Calculated properties

Within r²SCAN+D3(BJ), ZrSeHBr (space group R3m) is found to have a CBM effective mass of 0.78 mₑ.